First-principles data

KBa2LaS4 (Cmmm) was studied in hybrid DFT (HSE06), where its calculated band gap equals 3.22 eV.
KFePdF6 (P312) was studied in r2SCAN+U, where its volumetric mass density equals 3.55 g/cm³ and its E_compound − E_competing phases equals 35 meV/atom.